{"formula": "Ge5Si3C6", "sg": "Cm", "case": "+2% biaxial strain in the (001) plane, other dimensions held", "xc": "DFT (r2SCAN)", "⟨d_NN⟩ [Å]": 1.856, "distance from germanium to the closest atom in its first coordination shell [Å]": 1.999, "longest Ge–neighbour distance in the first coordination sphere [Å]": 2.098}
{"formula": "AgAu3Pd20", "sg": "I4/mmm, no. 139", "case": "ε = +2.4% along [110], all other strain components zero", "xc": "DFT (r2SCAN)", "⟨d_NN⟩ [Å]": 2.767, "distance from silver to the closest atom in its first coordination shell [Å]": 2.816, "longest Ag–neighbour distance in the first coordination sphere [Å]": 2.886}
{"formula": "Cu4HfZrSe6", "sg": "Pm", "case": "+1.6% uniaxial strain along [010], other dimensions held", "xc": "r²SCAN+D3(BJ)", "⟨d_NN⟩ [Å]": 2.469, "distance from selenium to the closest atom in its first coordination shell [Å]": 2.445, "longest Se–neighbour distance in the first coordination sphere [Å]": 2.809}
{"formula": "ordered Hf0.25Zr0.75S0.25Te1.75", "sg": "P3m1, no. 156", "case": "biaxially strained by +1.6% in the (0001) plane, cell otherwise fixed", "xc": "r²SCAN+D3(BJ)", "⟨d_NN⟩ [Å]": 2.853, "distance from hafnium to the closest atom in its first coordination shell [Å]": 2.885, "longest Hf–neighbour distance in the first coordination sphere [Å]": 2.886}
{"formula": "Mn2Li5Ga", "sg": "Pbam", "case": "on the lattice of Mn2Ag5Ga", "xc": "DFT (PBEsol)", "⟨d_NN⟩ [Å]": 2.658, "average distance from the Li site to its 12 nearest neighbors [Å]": 2.847}
{"formula": "Sr2Cu2ZrSe5", "sg": "C2/m", "case": "+3% uniaxial strain along [010], other dimensions held", "xc": "DFT (r2SCAN)", "⟨d_NN⟩ [Å]": 2.587, "distance from copper to the closest atom in its first coordination shell [Å]": 2.409, "longest Cu–neighbour distance in the first coordination sphere [Å]": 2.468}
{"formula": "AlCo8Nb2Ta", "sg": "R3m, no. 160", "case": "ε = +1% along [0001], all other strain components zero", "xc": "DFT (PBEsol)", "⟨d_NN⟩ [Å]": 2.451, "distance from aluminum to the closest atom in its first coordination shell [Å]": 2.725, "longest Al–neighbour distance in the first coordination sphere [Å]": 2.858}
{"formula": "Hf2Mo3Fe", "sg": "R-3m", "case": "on the lattice of Hf2Mn3Fe", "xc": "DFT (PBEsol)", "⟨d_NN⟩ [Å]": 2.553, "average distance from the Mo site to its 6 nearest neighbors [Å]": 2.422}
{"formula": "As2GeZn", "sg": "Fdd2, no. 43", "case": "constrained to the CdGeAs2 lattice", "xc": "DFT (PBEsol)", "⟨d_NN⟩ [Å]": 2.529, "average distance from the Zn site to its 4 nearest neighbors [Å]": 2.540}
{"formula": "Au8SiGe3S12", "sg": "P1", "case": "on the lattice of Ag8SiGe3S12", "xc": "DFT (r2SCAN)", "⟨d_NN⟩ [Å]": 2.250, "mean first-shell distance at the Au site [Å]": 2.664}
{"formula": "ordered Sr0.5Ca0.5Mg2Al2N4", "sg": "P1, no. 1", "case": "biaxially strained by +2.25% in the (001) plane, cell otherwise fixed", "xc": "hybrid DFT (HSE06)", "⟨d_NN⟩ [Å]": 2.024, "distance from strontium to the closest atom in its first coordination shell [Å]": 2.676, "longest Sr–neighbour distance in the first coordination sphere [Å]": 2.935}
{"formula": "ordered SrZr0.5Ti0.5O3", "sg": "P4/mmm, no. 123", "case": "constrained to the Ba2ZrTiO6 lattice", "xc": "DFT (r2SCAN)", "⟨d_NN⟩ [Å]": 2.175, "average distance from the Sr site to its 12 nearest neighbors [Å]": 2.906}
{"formula": "GaBiO", "sg": "R-3m", "case": "on the lattice of FeBiO", "xc": "DFT (r2SCAN)", "⟨d_NN⟩ [Å]": 2.401, "average distance from the Ga site to its 4 nearest neighbors [Å]": 2.037}
{"formula": "Co2Cr", "sg": "Pnma, no. 62", "case": "constrained to the CrRh2 lattice", "xc": "DFT (PBEsol)", "remark": "doubtful", "⟨d_NN⟩ [Å]": 2.554, "average distance from the Co site to its 12 nearest neighbors [Å]": 2.619}
{"formula": "BiNb2SbTi2", "sg": "I4mm, no. 107", "case": "constrained to the Zr2Ti2BiSb lattice", "xc": "DFT (PBEsol)", "⟨d_NN⟩ [Å]": 2.843, "average distance from the Nb site to its 5 nearest neighbors [Å]": 2.895}
{"formula": "Hf2N4Zr3", "sg": "P-3m1, no. 164", "case": "biaxially strained by +3% in the (0001) plane, cell otherwise fixed", "xc": "DFT (r2SCAN)", "⟨d_NN⟩ [Å]": 2.308, "distance from hafnium to the closest atom in its first coordination shell [Å]": 2.267, "longest Hf–neighbour distance in the first coordination sphere [Å]": 2.303}
{"formula": "Cd2Nb5", "sg": "I4/mmm, no. 139", "case": "constrained to the Nb5Au2 lattice", "xc": "DFT (r2SCAN)", "⟨d_NN⟩ [Å]": 2.799, "average distance from the Cd site to its 14 nearest neighbors [Å]": 3.084}
{"formula": "Fe7Pt", "sg": "Cmmm, no. 65", "case": "constrained to the Fe7Ni lattice", "xc": "DFT (PBEsol)", "⟨d_NN⟩ [Å]": 2.369, "average distance from the Pt site to its 8 nearest neighbors [Å]": 2.493}
{"formula": "Cr5B3", "sg": "I4/mcm", "case": "+1.5% biaxial strain in the (001) plane, other dimensions held", "xc": "DFT (r2SCAN)", "⟨d_NN⟩ [Å]": 2.097, "distance from boron to the closest atom in its first coordination shell [Å]": 1.827, "longest B–neighbour distance in the first coordination sphere [Å]": 2.466}
{"formula": "RbAsS3", "sg": "Immm", "case": "on the lattice of CsAsS3", "xc": "hybrid DFT (HSE06)", "⟨d_NN⟩ [Å]": 2.452, "average distance from the Rb site to its 18 nearest neighbors [Å]": 4.155}
{"formula": "Ti2Cu3Ag3", "sg": "Pmm2", "case": "+2.4% biaxial strain in the (001) plane, other dimensions held", "xc": "DFT (r2SCAN)", "⟨d_NN⟩ [Å]": 2.695, "distance from titanium to the closest atom in its first coordination shell [Å]": 2.710, "longest Ti–neighbour distance in the first coordination sphere [Å]": 2.921}
{"formula": "Co4Rh3Ti", "sg": "Pmm2, no. 25", "case": "constrained to the Rh3Co4Ni lattice", "xc": "DFT (r2SCAN)", "remark": "doubtful", "⟨d_NN⟩ [Å]": 2.521, "average distance from the Ti site to its 12 nearest neighbors [Å]": 2.609}
{"formula": "Ga5Ni2Pt2Ru", "sg": "P4mm, no. 99", "case": "constrained to the RuPt2Ni2Al5 lattice", "xc": "DFT (PBEsol)", "⟨d_NN⟩ [Å]": 2.535, "average distance from the Ga site to its 14 nearest neighbors [Å]": 2.741}
{"formula": "AgTi2", "sg": "I4/mmm, no. 139", "case": "ε = +1.5% along [100], all other strain components zero", "xc": "DFT (r2SCAN)", "⟨d_NN⟩ [Å]": 2.840, "distance from silver to the closest atom in its first coordination shell [Å]": 2.918, "longest Ag–neighbour distance in the first coordination sphere [Å]": 2.986}